Simulation summary

1. YCr₀.₇₅Mn₀.₂₅O₃ (space group Pnma), randomly mixed alloy: r2SCAN+U volume 11.0 Å³/atom